r²SCAN+rVV10 predicts that hexafluoroacetylacetone (enol) adsorbed on bare Mo(110) (intact molecule, surface coverage 0.89 nm^-2) has a shortest bond from adsorbate O to surface Mo of 2.10 Å, a shortest bond from adsorbate C to surface Mo of 2.16 Å, a largest adsorption-induced change in C-O bond length of 0.173 Å, a maximum change in C–C bond length upon adsorption of 0.106 Å and a largest adsorption-induced change in C-F bond length of 0.042 Å.